{"formula": "Ag4Ga2Al", "sg": "P-1", "xc": "r²SCAN", "V/N [Å^3/atom]": 16.8}
{"formula": "TaMoRh6", "sg": "P4/mmm", "xc": "r²SCAN", "real relative permittivity (n² − k²) at 633 nm": 4.4, "imaginary permittivity ε″ at 633 nm": 49}
{"formula": "MgV3O(PO4)3", "sg": "P21", "xc": "HSE", "theoretical E_gap [eV]": 2.34}
{"formula": "FeIn2O4", "sg": "I41/amd", "xc": "r2SCAN+U", "total magnetic moment per atom [Bohr magnetons per atom]": 0.00}
{"formula": "K3TlTh2S6", "sg": "C2/m", "xc": "r2SCAN+rVV10 shifted to the HSE06 gap", "long-wavelength refractive index": 2.25, "high-frequency relative permittivity": 5.08, "n(589 nm)": 2.40, "birefringence in the long-wavelength limit": 0.187, "birefringence Δn at 589 nm": 0.263, "E_onset (direct absorption, α = 1/μm) [eV]": 3.01}
{"formula": "WO(PO4)", "sg": "C2/c", "xc": "r2SCAN+U", "average electron effective mass [m0]": 1.20}
{"formula": "Nb3Cr2Ru", "sg": "P4/mmm", "xc": "r²SCAN", "real relative permittivity (n² − k²) at 633 nm": 10, "imaginary permittivity ε″ at 633 nm": 37}
{"formula": "UCr5P3", "sg": "P21/m", "xc": "r²SCAN", "ρλ along the worst axis [×10⁻¹⁶ Ω m²]": 120}